DFT-LDA gives rhombohedral cadmium carbodiimide (CdCN2) (R-3m) (remark: doubtful: it includes the strain energy of another functional's geometry) an energy of formation of -0.1 eV/atom.
DFT (PBEsol) predicts that hexagonal CuScSi (P-62m) has an energy of formation of -0.7 eV/atom.
DFT-LDA gives Mg2HfZrCu4 (P4/mmm) an energy of formation of -0.2 eV/atom.
HSE06 hybrid DFT predicts that rhombohedral Al4As3In3P4 (R3m) has an energy of formation of -0.5 eV/atom.
DFT (PBEsol) gives tetragonal GdGe2LiPt (I-4m2) an energy of formation of -0.9 eV/atom.
PET-MAD-S 1.6 (machine-learned potential) gives tetragonal AlNaSe2 (I-42d) an energy of formation of -1.2 eV/atom.
DFT-LDA gives CdSnSb2 (I-42d) an energy of formation of 0.0 eV/atom.
HSE06 hybrid DFT gives hexagonal Ga3Ti4 (P6/mmm) an energy of formation of -0.5 eV/atom.
MACE-MPA-0 (machine-learned potential) gives CuSc2ZrO (P4/mmm) an energy of formation of -1.3 eV/atom.
DFT (PBEsol) gives AgGaPH (P3m1) an energy of formation of 0.1 eV/atom.
HSE06 hybrid DFT gives tetragonal AgBaSn3 (I4mm) an energy of formation of -0.4 eV/atom.
DFT (PBEsol) gives monoclinic Be4KLi2NaSb4 (C2/m) an energy of formation of -0.2 eV/atom.
r2SCAN meta-GGA gives cubic ScTiW4 (F-43m) an energy of formation of 0.1 eV/atom.
PET-OMAD-S (machine-learned potential) gives trigonal silver thioaluminate (AgAlS2) (P3m1) an energy of formation of -0.7 eV/atom.
PET-MAD-S 1.6 (machine-learned potential) gives monoclinic C4GeSi6Sn (Cm) an energy of formation of 0.5 eV/atom.
PET-MAD-S 1.6 (machine-learned potential) gives tetragonal Au3CuMg2Y2 (I4mm) an energy of formation of -0.6 eV/atom.
r2SCAN meta-GGA gives tetragonal CHf3N2Ti (I4mm) an energy of formation of -1.4 eV/atom.
RPA@r2SCAN gives MgPtCuSn (F-43m) an energy of formation of -0.4 eV/atom.
TPSS predicts that monoclinic Ag4Br2Cl3I3 (Cm) (remark: doubtful: it includes the strain energy of another functional's geometry) has an energy of formation of -0.2 eV/atom.
DFT (PBEsol) gives Cd4SnSSe4 (R3m) an energy of formation of -0.5 eV/atom.
DFT (PBEsol) gives AgAuSn (F-43m) an energy of formation of -0.1 eV/atom.
WC gives cubic Ru2Ti (Fd-3m) an energy of formation of -0.1 eV/atom.
PET-OMAD-S (machine-learned potential) predicts that tetragonal AgNbZn2 (P4/mmm) has an energy of formation of -0.1 eV/atom.
DFT (PBEsol) predicts that InAlO3 (R32) has an energy of formation of -2.3 eV/atom.